crystal & symmetry & theory & mean atomic volume [A^3/atom] \\
\hline
TaNbVO6 & Cm & SevenNet-l3i5 (machine-learned potential) & 13.1 \\
Ca$_{3}$IrAl$_{3}$Si$_{2}$ (calcium iridium aluminum silicide) & P-62m & PBEsol & 19.4 \\
ordered PbSnSe$_{1.25}$S$_{0.25}$Te$_{0.5}$ & Fmm2 & PET-OMat-S (machine-learned potential) & 30.0 \\
Lu$_{2}$O$_{2}$Se & P-3m1 & r2SCAN & 16.3 \\